First-principles data

* monoclinic Y4ScAlN6 [C2/m, #12]: PET-OMat-S+D3(BJ) (machine-learned potential) (remark: doubtful: the cell and its end members may not have kept one structure) ΔH_mix relative to Y2ScN3 (Immm) and Y2AlN3 (Immm) 17.41 meV/atom